[r2SCAN] hexagonal YbAcBe2Si2 (space group P63/mmc, hexagonal): magnetization M = 0.13 Bohr magnetons per atom
[HSEsol] stannite-type Cu2ZnSiTe4: ΔHf = -0.29 eV atom⁻¹